First-principles data

We ran r2SCAN shifted to the HSE06 gap on SrZn2N2 (space group P-3m1) and found that its long-wavelength index of refraction is 2.55, its high-frequency dielectric constant is 6.49, its refractive index at 589 nm is 2.77, its static electronic birefringence is 0.016, its double refraction for 589 nm light is 0.081 and its photon energy at which the direct absorption coefficient reaches 1 μm⁻¹ is 1.68 eV. We ran r2SCAN+rVV10 shifted to the HSE06 gap on (NH4)3Ta2(NH)3Cl7 (space group Cmcm) and found that its long-wavelength index of refraction is 1.91, its high-frequency dielectric constant is 3.63, its refractive index at 589 nm is 1.99, its static electronic birefringence is 0.084, its double refraction for 589 nm light is 0.134 and its constringence is 13. When CsRb4F5 (space group C2/m) is calculated with r2SCAN shifted to the HSE06 gap, the long-wavelength index of refraction is 1.45, the high-frequency dielectric constant is 2.12, the refractive index at 589 nm is 1.46, the static electronic birefringence is 0.001, the double refraction for 589 nm light is 0.001 and the constringence is 88. When Tl3TbEr2Se6 (space group C2/m) is calculated with r2SCAN+rVV10 shifted to the HSE06 gap, the long-wavelength index of refraction is 2.74, the high-frequency dielectric constant is 7.50, the refractive index at 589 nm is 2.99, the static electronic birefringence is 0.102, the double refraction for 589 nm light is 0.132 and the photon energy at which the direct absorption coefficient reaches 1 μm⁻¹ is 2.91 eV.